| Compound | Space group | System | Functional | Result |
|---|---|---|---|---|
| β-Si3N4 | P63/m | B on Si's site next to P on Si's site, charge 0, atom: P with 4 N at 1.63 to 1.69 Å, part of the defect | r2SCAN meta-GGA | QTAIM atomic charge of P in the ground state 3.44 e |
| zinc-blende InP | - | As-for-In substitution (As<sub>In</sub>), charge +2, atom: P with 1 As at 2.37 Å and 3 In at 2.65 Å, 2.4 Å from the defect | r2SCAN meta-GGA | QTAIM atomic charge of P in the ground state -0.59 e; change in P Bader charge relative to the perfect crystal 0.23 e |